- La2AgC3O9F [P-6m2, no. 187]: SevenNet-l3i5 (machine-learned potential) bulk modulus 92 GPa
- V4CP2N [P-3m1, no. 164]: DFT-PBEsol bulk modulus 246 GPa
- YMgSiGe2 [P3m1, no. 156]: DFT-PBEsol bulk modulus 68 GPa
- Ti3Ta2CN4 [P-6m2, no. 187]: DFT-PBEsol bulk modulus 295 GPa
- Ag3Cs3Sb2 [R-3m, no. 166]: DFT-PBEsol bulk modulus 18 GPa
- Al3PtZr3Si2 [P-62m, no. 189]: DFT-PBEsol bulk modulus 140 GPa
- Cs3TeO3F3 [R3, no. 146]: DFT-PBEsol bulk modulus 31 GPa
- MoMgSe4 [P2/c, no. 13]: DFT-PBEsol bulk modulus 53 GPa
- W3Zr2TaC3 [P3m1, no. 156]: PET-OMat-S (machine-learned potential) bulk modulus 218 GPa
- AlZnMg6 [Pm-3, no. 200]: DFT-HSE06 bulk modulus 43 GPa
- CoSnGe [F-43m, no. 216]: SOGGA bulk modulus 127 GPa
- CaZnGa2Al [I-4m2]: BEEF-vdW bulk modulus 55 GPa
- Ta2BaNaO6 [P4/mmm, no. 123]: DFT-PBEsol bulk modulus 200 GPa
- AgAuSr [P-6m2, no. 187]: DFT-PBEsol bulk modulus 52 GPa
- GaPd6Y [P4/mmm, no. 123]: MACE-MPA-0 (machine-learned potential) bulk modulus 132 GPa
- Ag2Sr2PAs [P-6m2, no. 187]: PET-OMat-S (machine-learned potential) bulk modulus 53 GPa